At the SevenNet-0 (machine-learned potential) level, BaNaSeF (P4/nmm) shows an elastic constant C44 of 15.56 GPa, a Poisson's ratio (Hill average) of 0.302, a longitudinal speed of sound in a polycrystal of 3.700 km/s, a transverse speed of sound in a polycrystal of 1.971 km/s and an elastic Debye temperature of 223.7 K.